Calculated properties

Task: estimate the r2SCAN meta-GGA result for Cu₃AgRu₂ (Amm2, orthorhombic).
Answer: longest Cu–neighbour distance in the first coordination sphere 2.881 Å

Q: What does MACE-MPA-0 (machine-learned potential) give for SnZrSi₄CGe₅ (R3, rhombohedral) (remark: doubtful: it relaxed to a cell whose proportions differ from the given one's by over 8%; without LO-TO splitting)?
A: The highest-frequency Γ mode without LO–TO splitting is 685 1/cm.

Task: estimate the DFT (PBEsol) result for PtCu3Al (Imm2) (+1.12% shear strain between [001] and [100]).
Answer: DOS within ~0.2 eV of E_F 0.311 states/eV per atom, strain energy E_s 0.265 meV/atom and shear component of the stress tensor 0.594 GPa

Task: estimate the HSE06 hybrid DFT result for Sn₂PbSrO₆ (I4̄2m, tetragonal).
Answer: unit-cell parameter a 5.690 Å, c-axis lattice parameter 8.239 Å, density 7.821 g/cm³ and average nearest-neighbour interatomic distance 2.166 Å

Task: estimate the OFR2 result for L10 GaMn (P4/mmm, tetragonal) (remark: not the ground state).
Answer: DOS within ~0.4 eV of E_F 1.206 states/eV per atom and maximum spin magnetic moment on a single atom 2.503 μB

Task: estimate the DFT-LDA result for SrB₂PbO₆ (R3̄, rhombohedral).
Answer: calculated energy band gap 2.1 eV

Task: estimate the PET-OMat-S (machine-learned potential) result for AlFeCu₂ (Fm3̄m, cubic) (remark: not the ground state).
Answer: B_0 122 GPa

Task: estimate the HSE06+D3 result for CuNCO (P2₁/m, monoclinic).
Answer: volume per atom 15 Å³/atom

Q: What does r2SCAN meta-GGA give for Pd₆CoFe (P4/mmm, tetragonal)?
A: The polycrystalline longitudinal sound velocity is 4.963 km/s, the isotropic aggregate V_S is 2.443 km/s and the θ_D from the mean sound velocity is 336.2 K.

Q: What does r²SCAN+D3(BJ) give for Bi₂Sb₂O₃ (R3̄m, rhombohedral)?
A: The volume per atom is 21 Å³/atom.

Q: What does rVV10 give for C₅FeSe₅ (C2/c, monoclinic) ((100) plane strained biaxially by -1%)?
A: The directionally averaged hole effective mass (harmonic mean) is 1.426 mₑ, the strain energy E_s is 0.229 meV/atom and the direction-averaged in-plane stress σ_ip (positive for tension) is -0.154 GPa.

Task: estimate the DFT (PBEsol) result for Fe₆NbTi₅ (Immm, orthorhombic).
Answer: density 7.320 g/cm³, average nearest-neighbour interatomic distance 2.519 Å, unit-cell parameter a 4.145 Å, b 5.867 Å, c-axis lattice parameter 12.45 Å and average of the 8 shortest interatomic distances from the Nb site 2.549 Å